DFT results

[r2SCAN+rVV10] amorphous InGaZnO4 with 6.9 OH per 100 Å² of surface, Mo(CO)6 adsorbed, in-plane cell area 1.16 nm² (remark: one patch of a glass that a learned potential made; the slab has a lower form): Δμ per cell on adsorption (positive for positive end outward) = -0.19 e Å, zero-point energy (ZPE) contribution to the adsorption energy = 0.02 eV, entropy of adsorption in the harmonic approximation at 250 °C and 1 bar = -174 J/(mol K)